Simulation summary

Sr2GaNbO6 (Fm-3m); DFT (r2SCAN); low-frequency dielectric constant: 34
Cs1 Ir1 Te2 (R-3m, #166), +0.75% uniaxial strain along [0001]; r2SCAN+D3(BJ)-ATM (remark: doubtful); low-frequency dielectric constant: 13
Bi2InTe2Se2Cl (Cm); DFT (PBEsol) (remark: doubtful); low-frequency dielectric constant: 63
Mg1 Se1 Te2 Zn2 (Imm2, #44), +4.5% shear strain between [100] and [010]; DFT (PBEsol); low-frequency dielectric constant: 10